First-principles data

## Ba4Mg5In2P8 (Fddd)
HSEsol results
volume per atom: 24.3 A^3/atom